DFT results

At the v2-sregTM level, SnIn$_2$Pd$_2$RhY$_3$ (space group Cm, #8) shows an average DOS within approximately ±0.4 eV of the Fermi level of 0.650 states/eV per atom.

According to BEEF-vdW, Sc5SeS4 (space group R-3m) has an average DOS within approximately ±0.4 eV of the Fermi level of 0.591 states/eV per atom.

At the HSE06 level, Ni$_\text{Pd}^{×}$ in In$_2$NiPd (space group Fm-3m, #225) (32-atom supercell) shows an average DOS within approximately ±0.4 eV of the Fermi level of 0.315 states/eV per atom.

At the HSE06 level, Ge$_\text{Ga}$ (site 1 of 5) in Ga$_7$CuBa$_2$ (space group Cmm2, #35) (substituted fraction x = 1/21) (remark: doubtful) shows an average DOS within approximately ±0.4 eV of the Fermi level of 0.284 states/eV per atom.